Computed values

compound	symmetry	theory	excess enthalpy over a mechanical mixture of Cmcm MgAl2O4 and Cmcm ZnAl2O4 [meV/atom]
orthorhombic Al4MgO8Zn	Amm2	DFT (r2SCAN)	-0.033